PET-MAD-S 1.6 (machine-learned potential) run on Ti3Ni2 (110) surface (P4/mmm), 8.4-Å-thick slab finished: surface energy γ = 1.84 J/m^2